Simulation summary

| Compound | Symmetry | System | Theory | Remark | Net spin moment of the cell [μB] | Largest spin moment on one atom [μB] |
|---|---|---|---|---|---|---|
| HInO2 | No. 198 | neutral V_In defect, 64-atom cell | TM | - | 3 | 0.599 |
| Ba4N2HI | R-3m | Se substituting for I, 1 in 4 | SOGGA11 | - | 1.001 | 0.124 |
| GaIn7Se4S4 | No. 1 | Br_Se defect (site 1 of 4), 1 in 8 | r2SCAN+D4 | doubtful: the moment doesn't fit the electron count, so bands are partly filled on this k-mesh | 0.771 | 0.060 |
| diindium trisulfide (In2S3) | No. 167 | Pd_In defect, 6.25% Pd | BEEF-vdW | doubtful: the moment doesn't fit the electron count, so bands are partly filled on this k-mesh | 0.750 | 0.282 |